Simulation summary

gaseous BH3(PMe3), name: trihydrido(trimethylphosphine)boron by ωB97X-D3(BJ) => zero-point energy 3.940 eV
gaseous HfF⁺, singlet, cation of: hafnium monofluoride by ωB97X-D3(BJ) => zero-point energy 0.048 eV, harmonic wavenumber 766 cm-1
gaseous IrOCl4⁻, triplet, anion of: tetrachlorooxoiridium by ωB97X-D3(BJ) => zero-point energy 0.214 eV, lowest harmonic wavenumber 79 cm-1, highest harmonic wavenumber 981 cm-1
gaseous Mo(C2H4)(CO)4⁺, doublet, cation of: tetracarbonyl(ethylene)molybdenum by ωB97X-D3(BJ) => zero-point energy 2.369 eV
gaseous SiF(OH)2⁺, singlet, cation of: fluorodihydroxosilicon by ωB97X-D3(BJ) => zero-point energy 0.875 eV, lowest harmonic wavenumber 299 cm-1, highest harmonic wavenumber 3837 cm-1
gaseous PHBr⁺, singlet, cation of: bromohydridophosphorus by ωB97X-D3(BJ) => zero-point energy 0.241 eV
gaseous C5F10O⁺, doublet, cation of: perfluoro(3-methyl-2-butanone) by ωB97X-D3(BJ) => zero-point energy 1.695 eV
gaseous InF2(OH), name: difluoro(hydroxo)indium by ωB97X-D3(BJ) => zero-point energy 0.454 eV, lowest harmonic wavenumber 111 cm-1, highest harmonic wavenumber 3882 cm-1
gaseous Ta(NEt)Br3⁺, doublet, cation of: tribromo(ethylimido)tantalum by ωB97X-D3(BJ) => zero-point energy 1.939 eV
gaseous SnCl3(NEtMe)⁻, doublet, anion of: trichloro(ethylmethylamido)tin by ωB97X-D3(BJ) => zero-point energy 3.078 eV
gaseous Si(GeH3)Cl3⁻, doublet, anion of: trichloro(germyl)silane by ωB97X-D3(BJ) => zero-point energy 0.753 eV, lowest harmonic wavenumber 67 cm-1, highest harmonic wavenumber 2123 cm-1
gaseous FeF2(CO)4⁺, sextet, cation of: tetracarbonyldifluoroiron by ωB97X-D3(BJ) (remark: a ground state's spin is unsure) => zero-point energy 0.896 eV
gaseous Rh(PH3)⁺, triplet, cation of: (phosphine)rhodium by ωB97X-D3(BJ) => zero-point energy 0.754 eV, lowest harmonic wavenumber 312 cm-1, highest harmonic wavenumber 2547 cm-1
gaseous AlH(NH2)⁻, singlet, anion of: amidohydridoaluminium by ωB97X-D3(BJ) => zero-point energy 0.806 eV, lowest harmonic wavenumber 319 cm-1, highest harmonic wavenumber 3664 cm-1
gaseous AsFCl⁺, singlet, cation of: chlorofluoroarsenic by ωB97X-D3(BJ) => zero-point energy 0.099 eV
gaseous CoCl, name: cobalt monochloride by ωB97X-D3(BJ) => zero-point energy 0.025 eV, harmonic wavenumber 402 cm-1
gaseous Zn(iPr)⁺, singlet, cation of: isopropylzinc by ωB97X-D3(BJ) => zero-point energy 2.535 eV
gaseous As(NH2)2, name: diamidoarsenic by ωB97X-D3(BJ) => zero-point energy 1.410 eV, lowest harmonic wavenumber 192 cm-1, highest harmonic wavenumber 3657 cm-1
gaseous MgMeCl⁺, doublet, cation of: chloro(methyl)magnesium by ωB97X-D3(BJ) => zero-point energy 0.917 eV, lowest harmonic wavenumber 38 cm-1, highest harmonic wavenumber 3226 cm-1
gaseous MoBr2(CO)3⁺, doublet, cation of: dibromotricarbonylmolybdenum by ωB97X-D3(BJ) => zero-point energy 0.709 eV
gaseous AlH(OH), name: hydrido(hydroxo)aluminium by ωB97X-D3(BJ) => zero-point energy 0.512 eV
gaseous B(OEt)2⁻, singlet, anion of: diethoxoboron by ωB97X-D3(BJ) => zero-point energy 3.908 eV
gaseous MoOBr⁺, triplet, cation of: bromooxomolybdenum by ωB97X-D3(BJ) => zero-point energy 0.104 eV
gaseous Rh(C2H4)⁻, singlet, anion of: (ethylene)rhodium by ωB97X-D3(BJ) => zero-point energy 1.414 eV, lowest harmonic wavenumber 480 cm-1, highest harmonic wavenumber 3136 cm-1